Computed values

Q: What does r²SCAN+rVV10 give for the ligand transfer F* + SiCl(CH3)3 → Cl* + SiF(CH3)3, which hands Cl to a top Al atom (originally bonded to 4 F and 2 O) on AlOF (amorphous) (1.39 nm² cell) (remark: one site of one small amorphous model; the starting site has a lower form)?
A: The length of the new Cl-Al bond in the product is 2.60 Å.